Calculated properties

Compound, Symmetry, Functional, Partial DOS of Nb 4d states at E_F per eV and Nb atom, Partial DOS of Co 3d states at E_F per eV and Co atom, Partial DOS of P 3p states at E_F per eV and P atom
Nb2CoP, P21/m, r2SCAN meta-GGA, 0.55, 0.80, 0.082